## InBi<sub>2</sub>S<sub>4</sub> [Pbam]
HSE results
DOS within ~0.4 eV of E<sub>F</sub>: 0.334 states/eV per atom

## La<sub>6</sub>As<sub>2</sub>SbBi<sub>3</sub> [C2/m], +2% (010) biaxial strain
TM results
DOS within ~0.4 eV of E<sub>F</sub>: 0.227 states/eV per atom

## Ti<sub>3</sub>Nb<sub>4</sub>N<sub>7</sub> [R-3m], under 3 GPa pressure
GGA-PBEsol results
DOS within ~0.4 eV of E<sub>F</sub>: 0.435 states/eV per atom

## MnIrZn4 [C2/m], +0.5% uniaxial strain along [100]
r²SCAN results
DOS within ~0.4 eV of E<sub>F</sub>: 0.226 states/eV per atom
maximum local spin moment: 4.000 μ_B
strain energy: 0.186 meV/atom
σ<sub>uniaxial</sub> (tensile > 0): 0.891 GPa